Calculated properties

At the r²SCAN level, Ir5Nb2Ru (space group #55) shows a Nb 4d electron count per atom (filled states) of 4.1, a centre of gravity of the occupied Nb 4d states with respect to the Fermi energy of -3.51 eV, a Ru 4d electron count per atom (filled states) of 7.2, a centre of gravity of the occupied Ru 4d states with respect to the Fermi energy of -2.73 eV, an Ir 5d electron count per atom (filled states) of 7.8 and a centre of gravity of the occupied Ir 5d states with respect to the Fermi energy of -3.47 eV. According to r²SCAN, CoFe6Ge (space group #123) has a Fe 3d electron count per atom (filled states) of 6.8, a centre of gravity of the occupied Fe 3d states with respect to the Fermi energy of -2.77 eV, a Co 3d electron count per atom (filled states) of 7.7, a centre of gravity of the occupied Co 3d states with respect to the Fermi energy of -2.95 eV, a Ge 4s electron count per atom (filled states) of 1.5 and a centre of gravity of the occupied Ge 4s states with respect to the Fermi energy of -10.02 eV. At the r²SCAN level, MnNi6W (space group #123) shows a W 5d electron count per atom (filled states) of 5.1, a centre of gravity of the occupied W 5d states with respect to the Fermi energy of -4.13 eV, a Mn 3d electron count per atom (filled states) of 5.6, a centre of gravity of the occupied Mn 3d states with respect to the Fermi energy of -3.02 eV, a Ni 3d electron count per atom (filled states) of 8.8 and a centre of gravity of the occupied Ni 3d states with respect to the Fermi energy of -2.45 eV. According to r²SCAN, Sc2Au2Sn (space group P4/mbm) has a Sn 5p electron count per atom (filled states) of 3.1 and a centre of gravity of the occupied Sn 5p states with respect to the Fermi energy of -3.16 eV. According to r²SCAN, Cu4Ga3Zn2 (space group #12) has a Ga 4p electron count per atom (filled states) of 2.7 and a centre of gravity of the occupied Ga 4p states with respect to the Fermi energy of -3.82 eV. At the r²SCAN level, AgLa12Ni6 (space group #204) shows an Ag 4d electron count per atom (filled states) of 9.8 and a centre of gravity of the occupied Ag 4d states with respect to the Fermi energy of -4.57 eV. According to r2SCAN+rVV10, C8H24Ge2InP (space group #2) has an In 5s electron count per atom (filled states) of 1.0, an occupied In 5s band centre relative to the VBM of -4.46 eV, an In 5p electron count per atom (filled states) of 1.5, a Ge 4s electron count per atom (filled states) of 1.1, an occupied Ge 4s band centre relative to the VBM of -8.75 eV and a Ge 4p electron count per atom (filled states) of 2.1. At the r2SCAN+rVV10 level, Bi3Te2Se2 (space group C2/m) shows a Bi 6s electron count per atom (filled states) of 2.0, a centre of gravity of the occupied Bi 6s states with respect to the Fermi energy of -11.52 eV, a Bi 6p electron count per atom (filled states) of 2.5, a Te 5s electron count per atom (filled states) of 1.9, a centre of gravity of the occupied Te 5s states with respect to the Fermi energy of -11.60 eV and a Te 5p electron count per atom (filled states) of 4.4. According to r²SCAN, Co2Sc2Ti3 (space group #12) has a Sc 3d electron count per atom (filled states) of 1.9, a centre of gravity of the occupied Sc 3d states with respect to the Fermi energy of -1.40 eV, a Ti 3d electron count per atom (filled states) of 2.9, a centre of gravity of the occupied Ti 3d states with respect to the Fermi energy of -1.64 eV, a Co 3d electron count per atom (filled states) of 7.9 and a centre of gravity of the occupied Co 3d states with respect to the Fermi energy of -2.29 eV. According to r2SCAN+rVV10, RbTlCaCl4 (space group I4mm) has a Rb 4p electron count per atom (filled states) of 6.0, an occupied Rb 4p band centre relative to the VBM of -8.67 eV, a Tl 6s electron count per atom (filled states) of 2.0, an occupied Tl 6s band centre relative to the VBM of -2.79 eV, a Tl 6p electron count per atom (filled states) of 0.6 and a Cl 3p electron count per atom (filled states) of 5.7. According to r2SCAN+rVV10, Y3BiSb2 (space group P-3m1) has an Y 4d electron count per atom (filled states) of 2.0, a Bi 6s electron count per atom (filled states) of 1.6, a centre of gravity of the occupied Bi 6s states with respect to the Fermi energy of -10.76 eV, a Bi 6p electron count per atom (filled states) of 3.9, a centre of gravity of the occupied Bi 6p states with respect to the Fermi energy of -2.16 eV and a Sb 5s electron count per atom (filled states) of 1.5. At the r²SCAN level, CaGa3Sr2Zn4 (space group #115) shows a Zn 3d electron count per atom (filled states) of 10, a centre of gravity of the occupied Zn 3d states with respect to the Fermi energy of -7.42 eV, a Ga 4s electron count per atom (filled states) of 1.6, a centre of gravity of the occupied Ga 4s states with respect to the Fermi energy of -6.08 eV, a Ga 4p electron count per atom (filled states) of 3.4 and a centre of gravity of the occupied Ga 4p states with respect to the Fermi energy of -2.00 eV. At the r²SCAN level, RuPtAl2 (space group P4/mmm) shows a Ru 4d electron count per atom (filled states) of 7.7, a centre of gravity of the occupied Ru 4d states with respect to the Fermi energy of -2.85 eV, a Pt 5d electron count per atom (filled states) of 9.0, a centre of gravity of the occupied Pt 5d states with respect to the Fermi energy of -4.80 eV, an Al 3p electron count per atom (filled states) of 2.1 and a centre of gravity of the occupied Al 3p states with respect to the Fermi energy of -4.99 eV. At the r2SCAN+rVV10 level, AsBa6Sb2Se (space group #14) shows a Ba 5p electron count per atom (filled states) of 6.0, a centre of gravity of the occupied Ba 5p states with respect to the Fermi energy of -14.45 eV, a Sb 5s electron count per atom (filled states) of 1.8, a centre of gravity of the occupied Sb 5s states with respect to the Fermi energy of -8.75 eV, a Sb 5p electron count per atom (filled states) of 4.9 and a centre of gravity of the occupied Sb 5p states with respect to the Fermi energy of -1.94 eV. At the r²SCAN level, Ba2Pd2Sn (space group #43) shows a Ba 5p electron count per atom (filled states) of 6.0, a centre of gravity of the occupied Ba 5p states with respect to the Fermi energy of -14.23 eV, a Pd 4d electron count per atom (filled states) of 9.6, a centre of gravity of the occupied Pd 4d states with respect to the Fermi energy of -2.95 eV, a Sn 5s electron count per atom (filled states) of 1.6 and a centre of gravity of the occupied Sn 5s states with respect to the Fermi energy of -7.57 eV. At the r²SCAN level, Pt2S3Tl (space group #164) shows a Tl 6s electron count per atom (filled states) of 1.9, an occupied Tl 6s band centre relative to the VBM of -4.76 eV, a Tl 6p electron count per atom (filled states) of 1.0, a Pt 5d electron count per atom (filled states) of 8.5, an occupied Pt 5d band centre relative to the VBM of -3.20 eV and a S 3p electron count per atom (filled states) of 4.4.